compound & symmetry & system & method & calculated widest band gap in the vicinity of the Fermi level [eV] & calculated energy gap between occupied and unoccupied states [eV] \\
\hline
MgCd2ZnO4 & P2/m & neutral Cd-on-Zn antisite, 32-atom cell & LDA & 0.328 & 0.328 \\